Computed values

rev-vdW-DF2//r²SCAN+rVV10 run on Si(110), with one H on each top Si atom, etch step (*Si)(*SiH)SiBr2 + Br(g) → Si-Br-Si, with the radical bridging the two atoms whose bond has parted (Br• breaking the Si-Si chain bond; once the site has reacted with 1 HBr), 1.25 nm² cell (remark: not checked against measurements; other bonds change too; without the halogen atom's spin-orbit coupling) finished: E(product) − E(separated reactants) = -1.55 eV